First-principles data

* Zn2SeS (Cm, monoclinic): DFT (PBEsol) average distance d_avg from Se to the 4 nearest atoms 2.424 Å, average distance d_avg from S to the 4 nearest atoms 2.341 Å
* PdSeS (P21/c), neutral Pd vacancy (next to 4 S), 24-atom cell, from the pure elements: RPBE (remark: doubtful: it includes the strain energy of another functional's geometry) E_f 0.92 eV